DFT-r2SCAN predicts that LaPd6In in P4/mmm has a Pd–In nearest-neighbor distance of 2.80 Å, a shortest Pd–Pd bond length of 2.80 Å and a La–Pd nearest-neighbor distance of 2.93 Å.